Computed values

cubic TaTc intermetallic [Pm-3m, no. 221] | DFT (r2SCAN) | net moment: 0.0 μB/atom
rhombohedral sodium zinc telluride Na$_7$Zn$_2$Te [R3m, no. 160] | DFT (PBE) | net moment: 0.0 μB/atom
tetragonal scandium chromium hydride ScCrH$_4$ [P4/mmm, no. 123] | DFT (r2SCAN) | net moment: 0.5 μB/atom
monoclinic zirconia | r2SCANh | net moment: 0.0 μB/atom
trigonal strontium gallium telluride SrGa$_3$Te$_4$ [P-3m1, no. 164] | r2SCAN+rVV10 | net moment: 0.0 μB/atom
rhombohedral Li$_3$Y$_2$AsP$_2$ [R-3m, no. 166] | DFT (r2SCAN) | net moment: 0.0 μB/atom
tetragonal titanium iron cobalt hydride Ti$_4$Fe$_3$CoH [I4mm, no. 107] | DFT (r2SCAN) | net moment: 0.2 μB/atom
tetragonal CoNiGa$_2$ intermetallic [P4/mmm, no. 123] | DFT (r2SCAN) | net moment: 0.0 μB/atom
cubic Sb (antimony) [Im-3m, no. 229] | DFT (PBE) | net moment: 0.0 μB/atom
monoclinic lead lutetium selenide PbLu$_2$Se$_4$ [C2/m, no. 12] | r2SCAN+rVV10 | net moment: 0.0 μB/atom
tetragonal thallium cadmium tin sulfide Tl$_2$CdSnS$_4$ [I-42m, no. 121] | r2SCAN+rVV10 | net moment: 0.0 μB/atom
orthorhombic lanthanum osmium indium germanide La$_6$OsInGe [Immm, no. 71] | DFT (r2SCAN) | net moment: 0.0 μB/atom